compound, case, method, remark, result
non-crystalline InGaZnO4 formed by cooling at 270 kelvin per picosecond, "Ga atom (bonded to 5 O; 3.66 Å from the defect) at an O vacancy (charge 0; the missing O was bonded to 1 In and 3 Zn; nearest metals In at 1.4 Å, Zn at 1.7 Å, Zn at 2.1 Å, Zn at 2.4 Å and Ga at 3.7 Å)", r²SCAN, "such values missed their lab check; a learned potential made the glass; the sign means little, as η is near 1", NQCC C_Q for Ga-71 15.1 MHz; quadrupole asymmetry parameter η 0.92
amorphous InGaZnO_x (In/Ga/Zn molar ratio 1/4/1), "Ga atom (bonded to 4 O; 2.83 Å from the defect) at interstitial H (charge +1; as a hydroxyl; nearest metals Ga at 2.5 Å, Ga at 2.5 Å, Ga at 2.7 Å, Ga at 2.7 Å and Ga at 2.8 Å)", r²SCAN, such values missed their lab check; a learned potential made the glass, NQCC C_Q for Ga-71 20.4 MHz; quadrupole asymmetry parameter η 0.52
amorphous In-Ga-Zn oxide (In:Ga:Zn = 1:3:2), "Ga atom (neighbours O at 1.86, 1.89, 1.95 and 2.11 Å; H at 1.70 Å; nearest metal Zn at 2.87 Å; 1.7 Å from the defect) at an O vacancy holding one H (charge -1; as H on metal; the missing O was bonded to 3 Ga and 1 Zn; nearest metals Ga at 2.0 Å, Ga at 2.2 Å, Ga at 2.4 Å, Zn at 2.4 Å and Ga at 3.0 Å)", HSE06 on r2SCAN geometries, "such values missed their lab check; a learned potential made the glass; it may ionize in a larger cell; metals trap two of the electrons, and in HSE06 such forms are almost never as stable as charge +1; includes a lasting rearrangement of the glass", NQCC C_Q for Ga-71 9.1 MHz; quadrupole asymmetry parameter η 0.29
amorphous InGaZnO_x (In/Ga/Zn molar ratio 1/2/1), "Ga atom (bonded to 5 O; 3.43 Å from the defect) at interstitial H (charge -1; as H on metal; nearest metals Ga at 1.6 Å, Zn at 2.1 Å, Ga at 2.7 Å, Ga at 3.1 Å and Ga at 3.2 Å)", r²SCAN, such values missed their lab check; a learned potential made the glass; usually not the lowest form at this charge; includes a lasting rearrangement of the glass, NQCC C_Q for Ga-71 -20.1 MHz; quadrupole asymmetry parameter η 0.09
a-GaZnO (Ga:Zn = 1:1), "Ga atom (bonded to 5 O at 1.87 to 2.00 Å), defect-free, quenched sample 2", r2SCAN with semicore states, such values missed their lab check; a learned potential made the glass, NQCC C_Q for Ga-71 19.9 MHz
amorphous InGaZnO_x (In/Ga/Zn molar ratio 2/1/1), "Ga atom (bonded to 6 O; 2.32 Å from the defect) at an O vacancy holding two H (charge +2; as one H on metal and a hydroxyl; the missing O was bonded to 4 In; nearest metals In at 2.0 Å, In at 2.3 Å, In at 2.4 Å, In at 2.7 Å and In at 3.6 Å)", LAK on r2SCAN geometries, such values missed their lab check; a learned potential made the glass, NQCC C_Q for Ga-71 -10.5 MHz
amorphous form of Ga2O3, "Ga atom (bonded to 5 O; 3.57 Å from the defect) at interstitial H (charge -1; as H on metal; nearest metals Ga at 1.6 Å, Ga at 1.9 Å, Ga at 2.8 Å, Ga at 2.9 Å and Ga at 2.9 Å)", r²SCAN, "such values missed their lab check; a learned potential made the glass; usually not the lowest form at this charge; the sign means little, as η is near 1", NQCC C_Q for Ga-71 16.7 MHz; quadrupole asymmetry parameter η 0.98
amorphous InGaZnO_x (In/Ga/Zn molar ratio 2/2/1), "Ga atom (bonded to 4 O at 1.82 to 1.90 Å) (the lower in coupling of 2 such), defect-free, quenched sample 4", LAK on r2SCAN geometries, such values missed their lab check; a learned potential made the glass, NQCC C_Q for Ga-71 -17.7 MHz
amorphous In-Ga oxide (In:Ga = 1:1), "Ga atom (bonded to 6 O at 1.93 to 2.08 Å), defect-free, quenched sample 1", HSE06 on r2SCAN geometries, such values missed their lab check; a learned potential made the glass, NQCC C_Q for Ga-71 -14.4 MHz